Computed values

At the r²SCAN level, an O atom (bonded to 2 In and 2 Zn; 2.75 Å from the defect) at an O vacancy holding one H (charge +1; as H on metal; the missing O was bonded to 1 In, 2 Ga and 1 Zn; nearest metals Zn at 2.0 Å, Ga at 2.2 Å, In at 2.3 Å, Zn at 3.3 Å and Ga at 3.4 Å) in amorphous InGaZnO4 (remark: not checked against measurements; a learned potential made the glass; includes a lasting rearrangement of the glass; without the cell's charged background, about 0.2 eV higher per unit of positive charge; with the core hole its sign may differ) shows an initial-state O 1s core-level shift (CLS) from the mean O binding energy in the defect-free film of -0.18 eV and an initial-state O 1s core-level shift (CLS) from the same atom's binding energy in the pristine structure of -0.08 eV.